First-principles data

InAlPAs (Pmm2) (-3.6% biaxial strain in the (010) plane, other dimensions held) was studied in r²SCAN, where its theoretical direct band gap equals 1.519 eV. TiPtS$_2$Se$_2$ (P$\bar{3}$m1) was studied in r2SCAN+D3(BJ), where its softest optical mode frequency at q = 0 (negative if unstable) equals 33.05 cm^-1. Within r²SCAN, CsCl-type PdLi (Pm-3m) (remark: without LO-TO splitting) is found to have a top zone-centre optical mode of 377 cm^-1. Within PBEsol, IrNiSn$_4$ (P4/mmm) (cell parameters taken from CoNiSn$_4$) is found to have a bulk resistivity at room temperature of 10.2 micro-ohm cm. Within PET-OMat-S (machine-learned potential), AuNiIn (F$\bar{4}$3m) (cell parameters taken from AuAgIn) is found to have a softest optical mode frequency at q = 0 (negative if unstable) of 40.98 cm^-1. Within PBEsol, BaGaSi (P-6m2) (on the lattice of BaCuSi) is found to have a phonon-limited in-plane resistivity ρ$_{ab}$ at room temperature of 70.51 micro-ohm cm, a 300 K lattice-scattering resistivity along c of 306.8 micro-ohm cm, an electron-phonon interaction constant lambda of 1.163 and a mean free path l$_e$ of conduction electrons at room temperature of 2.272 nm. BaSbAsO$_6$ (P312) was studied in SevenNet-l3i5+D3(BJ) (machine-learned potential) (remark: without LO-TO splitting), where its top zone-centre optical mode equals 678 cm^-1. La8AgAuAl2 (I4/mmm) was studied in AM05, where its electronic DOS in a window of about ±0.4 eV centered on the Fermi energy equals 1.075 states/eV per atom. scheelite-type lutetium vanadate (I4$_1$/a) (+1.2% isotropic strain within the (110) plane) was studied in r²SCAN, where its energy difference ΔE with respect to the unstrained lattice equals 2.496 meV per atom and its average in-plane stress (tensile positive) equals 2.939 GPa. Cu$_2$ZrP$_2$ (P$\bar{3}$m1) (cell parameters taken from Cu$_2$ZrAs$_2$) was studied in HSE06, where its electronic DOS in a window of about ±0.2 eV centered on the Fermi energy equals 0.086 states/eV per atom. Within GFN1-xTB (tight binding), AlB$_4$N$_5$ (R3m) (biaxially strained by +1% in the (0001) plane, cell otherwise fixed) is found to have an energy difference ΔE with respect to the unstrained lattice of 3.147 meV per atom and an average in-plane stress (tensile positive) of 7.093 GPa. Within EAM (force field), AgPt (P4/mmm) (3 + 3 superlattice) is found to have a V/N of 15.9 A^3/atom.